First-principles data

Task: estimate the r2SCAN result for MoCrSi4 (C2/m).
Answer: field gradient Vzz (Mo) -8.53 ×10²¹ V/m², field gradient's asymmetry (Mo) 0.34, quadrupole coupling size (Mo) 4.54 MHz, highest NQR line (Mo) 1.33 MHz, field gradient Vzz (Cr) -3.41 ×10²¹ V/m² and field gradient's asymmetry (Cr) 0.60

Task: estimate the r2SCAN result for tetragonal LaBi2O4F (P4/mmm).
Answer: field gradient Vzz (F) -1.59 ×10²¹ V/m² and field gradient's asymmetry (F) 0.00

Task: estimate the r2SCAN result for monoclinic Ta8W2Ru (C2/m).
Answer: field gradient Vzz (W) 5.39 ×10²¹ V/m², field gradient's asymmetry (W) 0.07, field gradient Vzz (Ru) 2.24 ×10²¹ V/m², field gradient's asymmetry (Ru) 0.30, quadrupole coupling size (Ru) 24.9 MHz and highest NQR line (Ru) 7.34 MHz

Q: What does r2SCAN give for hexagonal CaPd2Ga3 (P6/mmm)?
A: The field gradient Vzz (Ca) is 2.89 ×10²¹ V/m², the field gradient's asymmetry (Ca) is 0.00, the quadrupole coupling size (Ca) is 2.85 MHz, the highest NQR line (Ca) is 0.610 MHz, the field gradient Vzz (Ga) is -7.72 ×10²¹ V/m² and the field gradient's asymmetry (Ga) is 0.48.

Task: estimate the r²SCAN+rVV10 result for triclinic C30H48O (P1).
Answer: field gradient Vzz (O) -18.6 ×10²¹ V/m², field gradient's asymmetry (O) 0.37, quadrupole coupling size (O) 11.5 MHz and highest NQR line (O) 3.36 MHz

Task: estimate the r²SCAN+rVV10 result for triclinic CaPbSn2Cl8 (P-1).
Answer: field gradient Vzz (Sn) -7.44 ×10²¹ V/m² and field gradient's asymmetry (Sn) 0.39

Task: estimate the r2SCAN result for SrYZn2 (P4/mmm).
Answer: field gradient Vzz (Sr) 5.83 ×10²¹ V/m², field gradient's asymmetry (Sr) 0.00, quadrupole coupling size (Sr) 43.0 MHz, highest NQR line (Sr) 7.16 MHz, field gradient Vzz (Y) -2.15 ×10²¹ V/m² and field gradient's asymmetry (Y) 0.00

Task: estimate the r2SCAN result for hexagonal ZrPdIn (P63/mmc).
Answer: field gradient Vzz (Zr) -0.57 ×10²¹ V/m², field gradient's asymmetry (Zr) 0.00, quadrupole coupling size (Zr) 2.42 MHz, highest NQR line (Zr) 0.727 MHz, field gradient Vzz (Pd) 6.09 ×10²¹ V/m² and field gradient's asymmetry (Pd) 0.00

Q: What does r2SCAN give for triclinic Mg2In3Ga4 (P-1)?
A: The field gradient Vzz (Mg) is 1.23 ×10²¹ V/m², the field gradient's asymmetry (Mg) is 0.99, the quadrupole coupling size (Mg) is 5.93 MHz and the highest NQR line (Mg) is 1.57 MHz.

Task: estimate the r²SCAN+rVV10 result for Y4CI5 (C2/m).
Answer: field gradient Vzz (C) -1.03 ×10²¹ V/m² and field gradient's asymmetry (C) 0.23

Task: estimate the r2SCAN result for Y3RhIr2In3 (P-62m).
Answer: field gradient Vzz (Y) -3.28 ×10²¹ V/m², field gradient's asymmetry (Y) 0.84, field gradient Vzz (Rh) 5.53 ×10²¹ V/m², field gradient's asymmetry (Rh) 0.00, field gradient Vzz (In) -2.85 ×10²¹ V/m² and field gradient's asymmetry (In) 0.53

Q: What does r²SCAN+rVV10 give for cubic Fr2RbScBr6 (Fm-3m)?
A: The field gradient Vzz (Fr) is 0.00 ×10²¹ V/m², the field gradient Vzz (Rb) is 0.00 ×10²¹ V/m², the field gradient Vzz (Sc) is 0.00 ×10²¹ V/m², the field gradient Vzz (Br) is 9.79 ×10²¹ V/m², the field gradient's asymmetry (Br) is 0.00 and the quadrupole coupling size (Br) is 73.1 MHz.

Task: estimate the r²SCAN+U result for CoAlF5 (C2/m).
Answer: field gradient Vzz (Co) 8.58 ×10²¹ V/m², field gradient's asymmetry (Co) 0.05, quadrupole coupling size (Co) 87.1 MHz, highest NQR line (Co) 18.7 MHz, field gradient Vzz (Al) -0.59 ×10²¹ V/m² and field gradient's asymmetry (Al) 0.05

Task: estimate the r2SCAN result for tetragonal SrMg2In (P4/nmm).
Answer: field gradient Vzz (Sr) 2.71 ×10²¹ V/m², field gradient's asymmetry (Sr) 0.00, quadrupole coupling size (Sr) 20.0 MHz, highest NQR line (Sr) 3.34 MHz, field gradient Vzz (In) -3.24 ×10²¹ V/m² and field gradient's asymmetry (In) 0.00

Q: What does r2SCAN give for tetragonal YScCu2 (P4/mmm)?
A: The field gradient Vzz (Y) is 2.38 ×10²¹ V/m², the field gradient's asymmetry (Y) is 0.00, the field gradient Vzz (Sc) is -0.77 ×10²¹ V/m², the field gradient's asymmetry (Sc) is 0.00, the quadrupole coupling size (Sc) is 4.10 MHz and the highest NQR line (Sc) is 0.879 MHz.

Q: What does r²SCAN+U give for tetragonal AlCrTaO6 (P42nm)?
A: The field gradient Vzz (Al) is 0.43 ×10²¹ V/m², the field gradient's asymmetry (Al) is 0.10, the quadrupole coupling size (Al) is 1.54 MHz, the highest NQR line (Al) is 0.460 MHz, the field gradient Vzz (Cr) is -8.69 ×10²¹ V/m² and the field gradient's asymmetry (Cr) is 0.27.

Q: What does r²SCAN+rVV10 give for monoclinic AgNb2Te4 (Pm)?
A: The field gradient Vzz (Ag) is -7.83 ×10²¹ V/m² and the field gradient's asymmetry (Ag) is 0.17.

Q: What does r2SCAN give for orthorhombic Nb6Cr5Al (Immm)?
A: The field gradient Vzz (Al) is 0.16 ×10²¹ V/m², the field gradient's asymmetry (Al) is 0.85, the quadrupole coupling size (Al) is 0.557 MHz and the highest NQR line (Al) is 0.151 MHz.

Task: estimate the r2SCAN result for hexagonal Zr2Fe3Cu (P63/mmc).
Answer: field gradient Vzz (Zr) -1.10 ×10²¹ V/m², field gradient's asymmetry (Zr) 0.00, quadrupole coupling size (Zr) 4.70 MHz, highest NQR line (Zr) 1.41 MHz, field gradient Vzz (Fe) -4.26 ×10²¹ V/m² and field gradient's asymmetry (Fe) 0.21

Task: estimate the r2SCAN result for RhZnSn4 (I4/mcm).
Answer: field gradient Vzz (Sn) 4.00 ×10²¹ V/m² and field gradient's asymmetry (Sn) 0.80

Task: estimate the r2SCAN result for monoclinic La2IrAgIn (P21/m).
Answer: field gradient Vzz (Ag) 9.21 ×10²¹ V/m², field gradient's asymmetry (Ag) 0.62, field gradient Vzz (In) -15.4 ×10²¹ V/m², field gradient's asymmetry (In) 0.07, quadrupole coupling size (In) 288 MHz and highest NQR line (In) 48.0 MHz

Q: What does r2SCAN give for wurtzite-derived Zn3WN4?
A: The field gradient Vzz (W) is 2.69 ×10²¹ V/m² and the field gradient's asymmetry (W) is 0.21.

Task: estimate the r2SCAN result for tetragonal SrCu4P2 (P42/mnm).
Answer: field gradient Vzz (Sr) -3.91 ×10²¹ V/m², field gradient's asymmetry (Sr) 0.34, quadrupole coupling size (Sr) 28.8 MHz, highest NQR line (Sr) 4.76 MHz, field gradient Vzz (Cu) 1.45 ×10²¹ V/m² and field gradient's asymmetry (Cu) 0.20

Q: What does r2SCAN give for cubic BaZr3O4F6 (Fm-3m)?
A: The field gradient Vzz (Ba) is 0.00 ×10²¹ V/m², the field gradient Vzz (Zr) is 3.52 ×10²¹ V/m², the field gradient's asymmetry (Zr) is 0.00, the quadrupole coupling size (Zr) is 15.0 MHz, the highest NQR line (Zr) is 4.50 MHz and the field gradient Vzz (O) is -1.22 ×10²¹ V/m².

Task: estimate the r2SCAN result for monoclinic FeCo4Al (C2/m).
Answer: field gradient Vzz (Fe) 1.33 ×10²¹ V/m², field gradient's asymmetry (Fe) 0.54, field gradient Vzz (Al) 0.60 ×10²¹ V/m², field gradient's asymmetry (Al) 0.26, quadrupole coupling size (Al) 2.11 MHz and highest NQR line (Al) 0.625 MHz

Q: What does r²SCAN+U give for tetragonal LiNiPdF6 (P42nm)?
A: The field gradient Vzz (Li) is 0.082 ×10²¹ V/m², the field gradient's asymmetry (Li) is 0.72, the quadrupole coupling size (Li) is 0.079 MHz, the highest NQR line (Li) is 0.043 MHz, the field gradient Vzz (Ni) is 3.30 ×10²¹ V/m² and the field gradient's asymmetry (Ni) is 0.77.

Q: What does r²SCAN+rVV10 give for orthorhombic NH4Sn(HPO4)F (Pnma)?
A: The field gradient Vzz (P) is 1.92 ×10²¹ V/m², the field gradient's asymmetry (P) is 0.54, the field gradient Vzz (F) is 7.95 ×10²¹ V/m² and the field gradient's asymmetry (F) is 0.32.

Task: estimate the r2SCAN result for trigonal Ag2Zn (P-3m1).
Answer: field gradient Vzz (Ag) -2.05 ×10²¹ V/m², field gradient's asymmetry (Ag) 0.00, field gradient Vzz (Zn) 2.98 ×10²¹ V/m², field gradient's asymmetry (Zn) 0.00, quadrupole coupling size (Zn) 8.78 MHz and highest NQR line (Zn) 2.63 MHz

Task: estimate the r2SCAN result for orthorhombic Cu2GeSe3 (Imm2).
Answer: field gradient Vzz (Cu) 1.43 ×10²¹ V/m², field gradient's asymmetry (Cu) 0.00, quadrupole coupling size (Cu) 7.63 MHz, highest NQR line (Cu) 3.82 MHz, field gradient Vzz (Ge) -6.41 ×10²¹ V/m² and field gradient's asymmetry (Ge) 0.70

Task: estimate the r2SCAN result for tetragonal SrMgAuGe2 (I-4m2).
Answer: field gradient Vzz (Sr) 1.31 ×10²¹ V/m², field gradient's asymmetry (Sr) 0.00, quadrupole coupling size (Sr) 9.66 MHz, highest NQR line (Sr) 1.61 MHz, field gradient Vzz (Mg) -0.87 ×10²¹ V/m² and field gradient's asymmetry (Mg) 0.00

Q: What does r2SCAN give for Ru2AlSi (P4/mmm)?
A: The field gradient Vzz (Ru) is -2.10 ×10²¹ V/m², the field gradient's asymmetry (Ru) is 0.17, the quadrupole coupling size (Ru) is 23.4 MHz, the highest NQR line (Ru) is 6.97 MHz, the field gradient Vzz (Al) is -0.93 ×10²¹ V/m² and the field gradient's asymmetry (Al) is 0.00.

Q: What does r²SCAN+rVV10 give for triclinic C9H7BrCuN3O2 (P-1)?
A: The field gradient Vzz (Cu) is 9.51 ×10²¹ V/m², the field gradient's asymmetry (Cu) is 0.78, the quadrupole coupling size (Cu) is 50.6 MHz, the highest NQR line (Cu) is 27.7 MHz, the field gradient Vzz (Br) is -14.6 ×10²¹ V/m² and the field gradient's asymmetry (Br) is 0.82.